DFT results

Within RPBE on r2SCAN geometries, Rh_W in a-W50Si20N30 (arithmetic mean over sites) (remark: not checked against measurements; a learned potential made the glass; sites were chosen for an easy hop of the host's atom) is found to have a vacancy binding energy, Eb, with a neighbouring W vacancy (positive if attractive) of 0.27 eV and a Q − Q_self for the vacancy hop, with W as the self-diffusing atom (barrier difference less binding) of -0.91 eV.

Within RPBE on r2SCAN geometries, Mo_W in a-WN (arithmetic mean over sites) (remark: not checked against measurements; a learned potential made the glass; sites were chosen for an easy hop of the host's atom) is found to have a vacancy binding energy, Eb, with a neighbouring W vacancy (positive if attractive) of -0.16 eV, a vacancy exchange barrier with a neighboring W vacancy of 1.05 eV and a Q − Q_self for the vacancy hop, with W as the self-diffusing atom (barrier difference less binding) of 0.04 eV.

substitutional V on the W site in amorphous W2N (arithmetic mean over sites) was studied in r2SCAN (remark: not checked against measurements; a learned potential made the glass; sites were chosen for an easy hop of the host's atom), where its vacancy binding energy, Eb, with a neighbouring W vacancy (positive if attractive) equals -0.11 eV, its vacancy exchange barrier with a neighboring W vacancy equals 1.13 eV and its Q − Q_self for the vacancy hop, with W as the self-diffusing atom (barrier difference less binding) equals -0.45 eV.

Within PBEsol on r2SCAN geometries, Bi_W in a-WN (arithmetic mean over sites) (remark: not checked against measurements; a learned potential made the glass; some hops differ from the host atom's; only 2 sites gave a value; sites were chosen for an easy hop of the host's atom) is found to have a vacancy binding energy, Eb, with a neighbouring W vacancy (positive if attractive) of 0.92 eV.

K_W in a-W2N (arithmetic mean over sites) was studied in PBEsol on r2SCAN geometries (remark: not checked against measurements; a learned potential made the glass; only 1 site gave a value; sites were chosen for an easy hop of the host's atom), where its vacancy binding energy, Eb, with a neighbouring W vacancy (positive if attractive) equals 1.60 eV.

Within r2SCAN, Ru_W in a-Ta40W35Si25 (arithmetic mean over sites) (remark: not checked against measurements; a learned potential made the glass; only 2 sites gave a value; sites were chosen for an easy hop of the host's atom) is found to have a vacancy binding energy, Eb, with a neighbouring W vacancy (positive if attractive) of 0.17 eV, a vacancy exchange barrier with a neighboring W vacancy of 1.28 eV and a Q − Q_self for the vacancy hop, with W as the self-diffusing atom (barrier difference less binding) of -0.44 eV.

Si_W in a-W2N (arithmetic mean over sites) was studied in r2SCAN (remark: not checked against measurements; a learned potential made the glass; some hops differ from the host atom's; sites were chosen for an easy hop of the host's atom), where its vacancy binding energy, Eb, with a neighbouring W vacancy (positive if attractive) equals -0.04 eV.

Ta_W in a-WN (arithmetic mean over sites) was studied in RPBE on r2SCAN geometries (remark: not checked against measurements; a learned potential made the glass; some hops differ from the host atom's; sites were chosen for an easy hop of the host's atom), where its vacancy binding energy, Eb, with a neighbouring W vacancy (positive if attractive) equals -0.01 eV and its Q − Q_self for the vacancy hop, with W as the self-diffusing atom (barrier difference less binding) equals -0.07 eV.

Within RPBE on r2SCAN geometries, Ti_W in a-W2N (arithmetic mean over sites) (remark: not checked against measurements; a learned potential made the glass; sites were chosen for an easy hop of the host's atom) is found to have a vacancy binding energy, Eb, with a neighbouring W vacancy (positive if attractive) of 0.05 eV and a Q − Q_self for the vacancy hop, with W as the self-diffusing atom (barrier difference less binding) of -0.94 eV.

Within RPBE on r2SCAN geometries, Ag_W in a-W36Si14N50 (arithmetic mean over sites) (remark: not checked against measurements; a learned potential made the glass; some hops differ from the host atom's; only 2 sites gave a value; sites were chosen for an easy hop of the host's atom) is found to have a vacancy binding energy, Eb, with a neighbouring W vacancy (positive if attractive) of 0.66 eV.

Within r2SCAN, La_W in a-WN (arithmetic mean over sites) (remark: not checked against measurements; a learned potential made the glass; only 2 sites gave a value; sites were chosen for an easy hop of the host's atom) is found to have a vacancy binding energy, Eb, with a neighbouring W vacancy (positive if attractive) of 0.25 eV.

Rh_W in a-Ni55W45 (arithmetic mean over sites) was studied in PBEsol on r2SCAN geometries (remark: not checked against measurements; a learned potential made the glass; only 1 site gave a value; sites were chosen for an easy hop of the host's atom), where its vacancy binding energy, Eb, with a neighbouring W vacancy (positive if attractive) equals 0.06 eV and its vacancy exchange barrier with a neighboring W vacancy equals 0.61 eV.

Within PBEsol on r2SCAN geometries, Al_W in a-W50Si20N30 (arithmetic mean over sites) (remark: not checked against measurements; a learned potential made the glass; some hops differ from the host atom's; only 2 sites gave a value; sites were chosen for an easy hop of the host's atom) is found to have a vacancy binding energy, Eb, with a neighbouring W vacancy (positive if attractive) of 0.19 eV and a Q − Q_self for the vacancy hop, with W as the self-diffusing atom (barrier difference less binding) of -1.32 eV.

Rh_W in a-W4N (arithmetic mean over sites) was studied in r2SCAN (remark: not checked against measurements; a learned potential made the glass; some hops differ from the host atom's; sites were chosen for an easy hop of the host's atom), where its vacancy binding energy, Eb, with a neighbouring W vacancy (positive if attractive) equals 0.10 eV and its Q − Q_self for the vacancy hop, with W as the self-diffusing atom (barrier difference less binding) equals -0.22 eV.

Within PBEsol on r2SCAN geometries, Ru_W in a-Ru46W28N26 (arithmetic mean over sites) (remark: not checked against measurements; a learned potential made the glass; only 2 sites gave a value; sites were chosen for an easy hop of the host's atom) is found to have a vacancy binding energy, Eb, with a neighbouring W vacancy (positive if attractive) of 0.10 eV.

Ag on W's site in amorphous W2C (mean over sites) was studied in RPBE on r2SCAN geometries (remark: not checked against measurements; a learned potential made the glass; only 1 site gave a value; sites were chosen for an easy hop of the host's atom), where its vacancy binding energy, Eb, with a neighbouring W vacancy (positive if attractive) equals -0.62 eV, its vacancy exchange barrier with a neighboring W vacancy equals 0.69 eV and its Q − Q_self for the vacancy hop, with W as the self-diffusing atom (barrier difference less binding) equals 0.34 eV.